Calculated properties

Y3VO6 (R-3) was studied in r²SCAN+U, where its Li intercalation capacity equals 32 mAh/g.